DFT results

r2SCAN gives Zn2Hf2Mg (space group P4/mbm) a real part of the dielectric function at 633 nm of -3.9 and an imaginary part of the relative permittivity at 633 nm of 24.